First-principles data

Mo3Au5 (Pmm2, no. 25), on the lattice of Mo3Pd5
functional: DFT (PBEsol)
average DOS within approximately ±0.2 eV of the Fermi level: 0.612 states/eV per atom

Cs3RhF6 (Fm-3m)
functional: optB88-vdW
atomic volume: 21.4 Å³ per atom

Ag2POF5 (Imm2)
functional: AM05
atomic volume: 16.5 Å³ per atom

Cu4Al3 (Immm)
functional: r2SCAN meta-GGA
enthalpy of formation: -0.18 eV per atom

Hf2SnSe6 (C2/m, no. 12), +3.6% shear strain between [010] and [100]
functional: HSE06 hybrid DFT
theoretical energy band gap: 0.91 eV

CsHgTlCl6 (P312), +3% uniaxial strain along [11-20], other dimensions held
functional: HSEsol
theoretical energy band gap: 3.20 eV

Zr3ReAl3Si2 (P-62m, no. 189)
functional: DFT (PBEsol)
average DOS within approximately ±0.2 eV of the Fermi level: 0.553 states/eV per atom
isotropic shear modulus μ (Hill approximation): 83.98 GPa
Young's modulus E in the Hill approximation: 210.4 GPa
elastic tensor component C11: 234.2 GPa
elastic tensor component C12: 78.72 GPa
elastic tensor component C13: 101.0 GPa

Sr3Al (P4/mmm, no. 123)
functional: PET-OMat-S (machine-learned potential)
elastic tensor component C44: 12.19 GPa
isotropic Poisson ratio (VRH): 0.243
longitudinal acoustic velocity (polycrystalline average): 3.260 km/s
transverse acoustic velocity v_T in polycrystalline form: 1.899 km/s
elastic Debye temperature θ_D: 179.7 K

Al3Se3S (R-3m, no. 166)
functional: SevenNet-0 (machine-learned potential)
enthalpy of formation: -0.82 eV per atom

InAlTe2 (I4/mcm, no. 140), started as C2/c
functional: DFT (PBEsol)
theoretical energy band gap: 0.00 eV

ZnGeS3 (R-3, no. 148)
functional: DFT (PBEsol)
remark: doubtful: it relaxed to a cell whose proportions differ from the given one's by over 8%
atomic volume: 19.0 Å³ per atom

Ti4PtS10 (C2/m, no. 12)
functional: rev-vdW-DF2
atomic volume: 18.8 Å³ per atom